Computed values

cubic lanthanum yttrium oxide (La3YO6) in Ia-3, (111) surface, top layer 3 O, then 3 O and 3 O, from the bulk band edges / DFT (r2SCAN) / conduction band minimum below the vacuum level 1.78 eV
TiSi2O6 in C2/c, (11-1) surface, ending in O over Si, from the bulk band edges / hybrid DFT (HSE06) / conduction band minimum below the vacuum level 4.35 eV
MgHgZn2S4 in I-42m, (001) surface, ending in half a plane of Zn over 2 S, from the bulk band edges / DFT (r2SCAN) / conduction band minimum below the vacuum level 3.98 eV
SrIn2Se4 in Fddd, (011) surface, ending in 4 Se over In, In and Sr, from the bulk band edges / r2SCAN+rVV10 / conduction band minimum below the vacuum level 4.14 eV
YSc2In3Se6 in C2/m, (131) surface, ending in 2 Se over YSc2In3Se2, from the bulk band edges / hybrid DFT (HSE06) / conduction band minimum below the vacuum level 2.88 eV
monoclinic SrFe(PO4)F2(010) surface in P2_1/c, top layer O, then Sr, from the bulk band edges / hybrid DFT (HSE06) / conduction band minimum below the vacuum level 3.42 eV
tetragonal Cs4TlSbCl12(112) surface in I4_1/amd, top layer Cs2Cl6, then TlSb, from the bulk band edges / r2SCAN+rVV10 / conduction band minimum below the vacuum level 5.33 eV
Y3CuSnS7 in P63, (11-20) surface, ending in Y over Y and 2 S, from the bulk band edges / DFT (r2SCAN) / conduction band minimum below the vacuum level 2.51 eV
palmierite-type Ba3Nb2O8 in R-3m, (10-11) surface, ending in half a plane of Ba over Ba and O, from the bulk band edges / DFT (r2SCAN) / conduction band minimum below the vacuum level -0.22 eV
tetragonal Ag2CuPS4(112) surface in I-4, top layer S, then 2 S, from the bulk band edges / DFT (r2SCAN) / conduction band minimum below the vacuum level 4.31 eV
orthorhombic Ba5TeSe4(001) surface in Immm, top layer half a plane of BaTe, then Se, from the bulk band edges / hybrid DFT (HSE06) / conduction band minimum below the vacuum level 2.68 eV
monoclinic C7H9BrCuN(110) surface in C2/c, top layer half a plane of H, then H (out of CH), CH (out of C2H), H, H, half a plane of C, C, C (out of C2H), C (out of CH), 3 H, C, half a plane of H and C, from the bulk band edges / r2SCAN+rVV10 / conduction band minimum below the vacuum level 1.87 eV
orthorhombic magnesium palladium oxide (Mg2PdO4) in Cmmm, (010) surface, top layer PdO2, then O, from the bulk band edges / hybrid DFT (HSE06) / conduction band minimum below the vacuum level 4.63 eV
rhombohedral strontium calcium rhodium oxide (Sr3CaRhO6) in R-3c, (10-11) surface, top layer Sr, then O, from the bulk band edges / hybrid DFT (HSE06) / conduction band minimum below the vacuum level 3.26 eV
Sr2RhF8 in C2/m, (010) surface, ending in 2 F over Sr2RhF4, from the bulk band edges / hybrid DFT (HSE06) / conduction band minimum below the vacuum level 6.40 eV
8H-ZnS in P63mc, (21-30) surface, ending in ZnS (out of Zn3S3) over Zn2S2 (out of Zn3S3) and Zn2S2, from the bulk band edges / DFT (r2SCAN) / conduction band minimum below the vacuum level 3.63 eV; vs measured: ZnS (phase not stated): electron affinity 4 eV
linnaeite (Co3S4), (100) surface, top layer 2 S, then 2 Co, from the bulk band edges / DFT (r2SCAN) / conduction band minimum below the vacuum level 5.46 eV
orthorhombic CuRhSiS4(101) surface in Imma, top layer Cu, then 3 S, from the bulk band edges / DFT (r2SCAN) / conduction band minimum below the vacuum level 5.14 eV
trigonal barium calcium magnesium fluoride (BaCaMgF6) in P-31c, (10-12) surface, top layer F, then 2 F, from the bulk band edges / hybrid DFT (HSE06) / conduction band minimum below the vacuum level 0.90 eV
monoclinic lead molybdenum oxide (Pb2MoO5) in C2/m, (11-1) surface, top layer Pb, then O, from the bulk band edges / hybrid DFT (HSE06) / conduction band minimum below the vacuum level 2.17 eV
orthorhombic magnesium mercury selenide (Mg3HgSe4) in Pmn2_1, (010) surface, top layer MgHgSe2, then Mg2Se2, from the bulk band edges / r2SCAN+rVV10 / conduction band minimum below the vacuum level 4.35 eV
orthorhombic FePO4(112) surface in Cmcm, top layer O, then O, O and PO, from the bulk band edges / hybrid DFT (HSE06) / conduction band minimum below the vacuum level 5.65 eV
monoclinic K4Mo2O6S2·3H2O(10-1) surface in C2/c, top layer K, then S, from the bulk band edges / hybrid DFT (HSE06) / conduction band minimum below the vacuum level 1.85 eV
monoclinic barium calcium iron fluoride (BaCaFeF7) in P2/c, (010) surface, top layer half a plane of F, then 2 F, from the bulk band edges / hybrid DFT (HSE06) / conduction band minimum below the vacuum level 4.38 eV